Computed values

CaZnOS [Pca2<sub>1</sub>, orthorhombic] / DFT-r2SCAN / average net Bader charge per Ca atom 1.54 e / average net Bader charge per Zn atom 1.20 e / average net Bader charge per O atom -1.32 e / average net Bader charge per S atom -1.41 e
MgAg<sub>6</sub>Ge [P4/mmm, tetragonal] / DFT-r2SCAN / average net Bader charge per Mg atom 1.56 e / average net Bader charge per Ag atom -0.25 e / average net Bader charge per Ge atom -0.05 e
K<sub>2</sub>Li<sub>2</sub>NpO<sub>4</sub> [C2/m, monoclinic] / r2SCAN+U / average net Bader charge per K atom 0.82 e / average net Bader charge per Li atom 0.87 e / average net Bader charge per Np atom 2.38 e / average net Bader charge per O atom -1.44 e
Mo2SeS3 [P-6m2] / r2SCAN+rVV10 / average net Bader charge per Mo atom 1.25 e / average net Bader charge per Se atom -0.50 e / average net Bader charge per S atom -0.66 e
Sm3SbO7 [Cmcm] / DFT-r2SCAN / average net Bader charge per Sm atom 2.22 e / average net Bader charge per Sb atom 3.06 e / average net Bader charge per O atom -1.39 e
PbPaF<sub>6</sub> [Fm-3m, cubic] / DFT-r2SCAN / average net Bader charge per Pb atom 1.68 e / average net Bader charge per Pa atom 2.92 e / average net Bader charge per F atom -0.77 e
C<sub>20</sub>H<sub>14</sub>N<sub>2</sub>O [P-1, triclinic] / r2SCAN+rVV10 / average net Bader charge per C atom 0.09 e / average net Bader charge per H atom 0.07 e / average net Bader charge per O atom -1.18 e / average net Bader charge per N atom -0.77 e
CaAu<sub>6</sub>In<sub>5</sub> [C2/m, monoclinic] / DFT-r2SCAN / average net Bader charge per Ca atom 1.48 e / average net Bader charge per Au atom -0.84 e / average net Bader charge per In atom 0.71 e
C<sub>21</sub>H<sub>15</sub>F<sub>2</sub>NO [P2<sub>1</sub>, monoclinic] / r2SCAN+rVV10 / average net Bader charge per C atom 0.14 e / average net Bader charge per H atom 0.06 e / average net Bader charge per O atom -1.17 e / average net Bader charge per N atom -1.27 e / average net Bader charge per F atom -0.68 e
Mg3Pd3Ga2 [Cmcm] / DFT-r2SCAN / average net Bader charge per Mg atom 1.58 e / average net Bader charge per Pd atom -1.54 e / average net Bader charge per Ga atom -0.06 e
ZrCoNiAl [F-43m, cubic] / DFT-r2SCAN / average net Bader charge per Zr atom 1.47 e / average net Bader charge per Co atom -1.22 e / average net Bader charge per Ni atom -1.39 e / average net Bader charge per Al atom 1.13 e
NiRh<sub>6</sub>Ga [C2/m, monoclinic] / DFT-r2SCAN / average net Bader charge per Ni atom 0.26 e / average net Bader charge per Rh atom -0.15 e / average net Bader charge per Ga atom 0.66 e
HfTaCo<sub>2</sub> [Cmcm, orthorhombic] / DFT-r2SCAN / average net Bader charge per Hf atom 1.41 e / average net Bader charge per Ta atom 0.73 e / average net Bader charge per Co atom -1.07 e
Zr6SnBi [Pm-3] / DFT-r2SCAN / average net Bader charge per Zr atom 0.54 e / average net Bader charge per Sn atom -1.69 e / average net Bader charge per Bi atom -1.55 e
Sm2Cr2Fe15 [R-3m] / DFT-r2SCAN / average net Bader charge per Sm atom 1.47 e / average net Bader charge per Cr atom 0.35 e / average net Bader charge per Fe atom -0.24 e
CaRh3GaSi [P-6m2] / DFT-r2SCAN / average net Bader charge per Ca atom 1.45 e / average net Bader charge per Rh atom -0.84 e / average net Bader charge per Ga atom 0.37 e / average net Bader charge per Si atom 0.70 e